Simulation summary

At the SOGGA level, TaNbAsP (Pc, No. 7) ((010) in-plane biaxial strain of +0.5%) shows a volume of 16 Å³/atom.
According to SevenNet-l3i5 (machine-learned potential), In4GeBi2S (I-42m) has a volume of 35 Å³/atom.
At the GGA-PBEsol level, AlNbO4 (P2/c, No. 13) ((100) in-plane biaxial strain of +1%) shows an energy relative to the unstrained cell of 1.767 meV/atom and a mean in-plane stress, positive in tension of 2.838 GPa.
At the LDA level, In7PSb6 (I-4m2, No. 119) shows a volume of 32 Å³/atom.
At the LDA level, Bi3SbTe4I4 (P3m1) shows a bulk modulus of 26 GPa.
According to LDA, CaCu2SiS4 (I-42m, No. 121) has a volume of 19 Å³/atom.
At the PET-MAD-S 1.6 (machine-learned potential) level, CaMgZn2In (I-4m2, No. 119) shows a bulk modulus of 51 GPa.
At the r²SCAN level, V3Cu2 (I4/mmm) (at 3 GPa) shows a density of states within about 0.2 eV of the Fermi level of 0.690 states/eV per atom.
At the MN12-SX level, As2TeSeCl2 (P-1, No. 2) shows a theoretical band gap of 1.4 eV.
At the SevenNet-l3i5 (machine-learned potential) level, Au2Pd2SnSb (I4mm, No. 107) shows a bulk modulus of 96 GPa.
At the LDA level, PbHg2MgTe4 (I-4) shows a bulk modulus of 45 GPa.
At the PET-OMat-S (machine-learned potential) level, CsMg2Cd2Bi3 (P4mm) shows a shear modulus (Hill average) of 6.37 GPa, a Young's modulus (Hill average) of 16.92 GPa, an elastic constant C11 of 35.12 GPa, an elastic constant C12 of 12.97 GPa, an elastic constant C13 of 10.81 GPa and an elastic constant C33 of 18.20 GPa.
According to LDA (VWN), PdGeSe4 (P2/m, No. 10) has a density of states within about 0.2 eV of the Fermi level of 0.236 states/eV per atom.
According to GGA-PBEsol, MgMn2HgTe4 (Pm, No. 6) (remark: not the ground state) has a volume of 32 Å³/atom.
According to SevenNet-0 (machine-learned potential), Na2AlH5 (P4/mmm, No. 123) has a volume of 12 Å³/atom.
According to BLYP, Fe2Co3Mn (P4mm, No. 99) (remark: doubtful: it includes the strain energy of another functional's geometry) has a formation energy of 0.1 eV/atom.